dried amorphous SiO2 with 1.4 × 10¹⁴ free OH/cm² and strained, exposed surface Si, reaction Ru(EtCp)2 → RuC14H17* + H* (Ru(EtCp)2 = bis(ethylcyclopentadienyl)ruthenium) at a full inhibitor layer of (dimethylamino)trimethylsilane (bound by SiMe3(NMe2) → SiC3H9* + C2H6N*; 0.7 per nm²), 1.45 nm² periodic slab, gas held at 10 Pa by transition-state theory on HSE06-D3(BJ)//r2SCAN+rVV10 (remark: not checked against measurements; an unconfirmed saddle; one patch of a glass that a learned potential made; the product can fall back, so it assumes a further step that takes 1 s; the slab has a lower form; with estimated vibrations) => base-10 logarithm of the per-site net rate in s⁻¹ at 150 °C, assuming no competing reactions -14.6, base-10 logarithm of the per-site net rate in s⁻¹ at 250 °C, assuming no competing reactions -13.6, base-10 logarithm of the per-site net rate in s⁻¹ at 350 °C, assuming no competing reactions -14.0
hydroxylated monoclinic HfO2(-111), with 2.3 terminal OH and 2.3 bridging OH per nm², MoO2Cl2 adsorbed on a full inhibitor layer of (dimethylamino)trimethylsilane (bound by SiMe3(NMe2) + H* → SiC3H9* + C2H7N; 3.1 per nm²), 1.31 nm² cell by r2SCAN+rVV10 (remark: not checked against measurements) => non-dissociative adsorption energy (negative if bound) -0.39 eV
clean TiN(100), reaction C5H7N2* + H2 → IMe + H* at a full inhibitor layer of 1,3-dimethylimidazol-2-ylidene (bound by IMe → C5H7N2* + ½ H2; 3.4 per nm²), supercell area of 1.78 nm² by r2SCAN+rVV10 (remark: this method missed its lab check on layers' densities and losses) => reaction energy from the separated reactants to the adsorbed products 0.13 eV, overall energy change of reaction from isolated reactants to isolated products 1.91 eV, gaseous product desorption energy 1.78 eV
Ru(0001)-(2×2)-O (0.25 ML, hcp sites), reaction [C4H9S]* + MoO2Cl2 → Cl* + [C4H9S]MoO2Cl at a full inhibitor layer of butanethiol (bound by BuSH → C4H9S* + ½ H2; 5.7 per nm²), supercell area of 1.76 nm² by r2SCAN+rVV10 (remark: not checked against measurements; from a constrained structure, not a true saddle; the top may be a constrained point on the way into the layer) => transition-state energy relative to the separated reactants 1.45 eV
clean W(110) surface, reaction Ta(NtBu)(NMe2)3 → C10H26N4Ta* + H* (by C-H scission; Ta(NtBu)(NMe2)3 = (tert-butylimido)tris(dimethylamido)tantalum) at a full inhibitor layer of aniline (bound by aniline → C6H6N* + ½ H2; 2.7 per nm²), 1.48 nm² periodic slab, gas held at 10 Pa by transition-state theory on r2SCAN+rVV10 (remark: not checked against measurements; an unconfirmed saddle; the inhibitors move aside, over an unknown barrier; with estimated vibrations) => Arrhenius parameter Ea for the rate constant from the adsorbed state at 250 °C 0.99 eV, log10 of the prefactor of the reaction from the adsorbed state in s⁻¹ at 250 °C 9.1, log10 of the rate constant from the adsorbed state in s⁻¹ at 250 °C -0.4, base-10 logarithm of the reactive sticking coefficient, 250 °C -11.4